GGA-PBEsol gives GeSSnTe (P2₁/m) a mean atomic volume of 25 A^3/atom.